| formula | space group | system | method | ΔE_sub [eV] |
|---|---|---|---|---|
| TaWS₃Se | #156 | Se-site P (next to 3 W), 1 in 6 | r2SCAN+D3(BJ) | 1.41 |
| BiSbTe₃ | - | Bi-site Pb in a sheet, 1 in 4 | MACE-MPA-0 (machine-learned potential) | -0.06 |
| alpha-LiAlO₂ | - | Al-site Pb, under +1% of biaxial strain in the (0001) plane ({111} on the underlying cubic axes), 1 in 13 | MACE-MPA-0 (machine-learned potential) | 8.97 |
| ZrTiN₂I₂ | #25 | I-site Se (3-fold site), 1 in 8 | MACE-MPA-0+D3(BJ) (machine-learned potential) | 0.96 |